DFT results

Task: estimate the LAK ΔSCF on r²SCAN geometries result for an In atom (with a share of the trapped electrons; neighbours O at 2.10, 2.18 and 2.20 Å; nearest metal Zn at 2.66 Å; 2.08 Å from the defect) at an O vacancy (charge 0; the missing O was bonded to 2 Ga and 1 Zn; nearest metals In at 2.1 Å, Zn at 2.1 Å, Ga at 2.2 Å, Ga at 2.9 Å and In at 3.2 Å) in amorphous InGaZnO4 (remark: not checked against measurements; a learned potential made the glass).
Answer: ΔEB(In 3d) with respect to the pristine-film In average -0.73 eV